crystal  case  method  electron affinity (EA) [eV]
ordered Cd₀.₈Zn₀.₂S  (010)-oriented film, slab thickness ca. 10 Å, Miller indices {110} in the underlying cubic lattice, Te substitution at the outermost S positions  HSEsol  3.69